Computed values

compound & symmetry & case & functional & remark & result \\
\hline
gaseous PhNO2 & - & name: nitrobenzene & B2GP-PLYP-D3(BJ)//ωB97X-D3(BJ) & not checked against measurements & vertical electron affinity 0.44 eV; anion vertical detachment energy 1.08 eV \\
N on O's site in amorphous In-Ga-Zn oxide (In:Ga:Zn = 3:1:1) & - & mean over sites, Fermi level at the conduction band minimum, against ½N2 and ½O2 & DD-PBE0 & a learned potential made the glass; not checked against measurements, and a related check on crystals missed & formation energy (charge +1) 5.53 eV; formation energy (charge -1) 3.84 eV \\
aqueous conversion of [ZrBr(OH)3(H2O)2] (distorted octahedral, singlet) to [ZrBr(OH)3(H2O)3] (pentagonal bipyramidal, singlet) & - & balanced with H2O(l) & r²SCAN-D4/SMD//B3LYP-D4 with no outer waters & not checked against measurements & standard Gibbs energy change at 25 °C 35.4 kJ/mol \\
diamond cubic silicon & No. 227 & Au interstitial defect (Au(i)), N↑ − N↓ equivalent to 1 μB at q = 0 and 0 μB at q = -1, higher-lying local minimum at q = 0 & HSE06 & one charge is never the lowest (negative U); one vibration describes it poorly; such values missed their lab check & Huang Rhys factor (charge 0, from the geometry of charge -1) 43; effective phonon energy (charge 0, along the 0/-1 configuration coordinate) 9 meV; effective phonon energy (charge -1, along the 0/-1 configuration coordinate) 11 meV \\